Computed values

| Formula | Space group | Functional | Bulk modulus B_0 [GPa] |
|---|---|---|---|
| HfPdSi | P-6m2 | HSE | 174 |
| BaPd2Cu3 | P6/mmm | GGA-PBEsol | 102 |
| La2Y2GePTe2 | P2/m | HSE | 65 |
| W2TaN3 | P63mc, No. 186 | MACE-MPA-0 (machine-learned potential) | 191 |
| Y2Ag2ZnHgGa4 | C222 | PET-OMat-S (machine-learned potential) | 76 |
| Al2CdZnCl8 | P1, No. 1 | SevenNet-l3i5+D3(BJ) (machine-learned potential) | 9 |
| Ga4Te5Se | P1 | PET-OMat-S (machine-learned potential) | 22 |
| Al9ScZr2 | P-3m1, No. 164 | r²SCAN | 106 |
| PdRuHf2 | Fm-3m, No. 225 | optB88-vdW | 181 |
| Ag2BaCl8 | I422, No. 97 | GGA-PBEsol | 15 |
| ZnCuCa4 | P4/mmm, No. 123 | GGA-PBEsol | 28 |
| ZrNb3Pd4Ga4 | Cm | PET-OMat-S (machine-learned potential) | 149 |